{"compound": "amorphous InGaZnO4 of low density (5.24 g/cm³)", "system": "O atom (bonded to 1 Ga and 2 Zn; 3.90 Å from the defect) at an O vacancy (charge +2; the missing O was bonded to 1 In and 3 Zn; nearest metals In at 2.2 Å, Zn at 2.3 Å, Zn at 2.4 Å, Zn at 2.5 Å and Ga at 3.6 Å)", "method": "r2SCAN", "remark": "not checked against measurements; a learned potential made the glass; includes a lasting rearrangement of the glass; without the cell's charged background, about 0.2 eV higher per unit of positive charge; with the core hole its sign may differ", "O 1s binding energy shift in the initial-state approximation, relative to the O mean in the pristine film [eV]": 0.00, "initial-state oxygen 1s core-electron binding energy minus that of the same atom without the defect [eV]": 0.24}